Calculated properties

MgAg6Bi (space group P-6m2); r2SCAN-L; density of states within about 0.4 eV of the Fermi energy: 0.336 states/eV per atom
cubic InTe (indium monotelluride) (space group Fm-3m), As substituting for In ($\mathrm{As_{In}}$), doped with 12.5% arsenic; PBEsol; density of states within about 0.4 eV of the Fermi energy: 0.443 states/eV per atom
orthorhombic Pt$_3$AgCu$_2$Al$_2$ (space group Pmmm), Cd substituting for Cu ($\mathrm{Cd_{Cu}}$), 1/8 substitution; r²SCAN; unit cell dimension a: 3.938 Å; unit-cell edge length b: 4.027 Å; lattice parameter c: 7.229 Å; mean distance between the dopant and its 12 nearest neighbours: 2.805 Å; volume change per atom: 1.952 %
NbW3Pt2Al6 (space group R3m); BLYP (remark: doubtful: it includes the strain energy of another functional's geometry); E$_{form}$: -0.37 eV per atom